Simulation summary

Formula & Symmetry & Method & Result \\
\hline
La3Rh4Sb4 & Immm & r2SCAN & reflectance (450 nm) 48 %; reflectance (550 nm) 45 %; reflectance (633 nm) 50 %; reflectance (650 nm) 49 % \\
Ga8SbAs7 & F-43m & r2SCAN & bulk over shear modulus 1.53; longitudinal sound speed 4.93 km/s; transverse sound speed 2.92 km/s; mean sound speed 3.23 km/s; Debye temperature 336 K; minimum lattice thermal conductivity 0.73 W/(m K) \\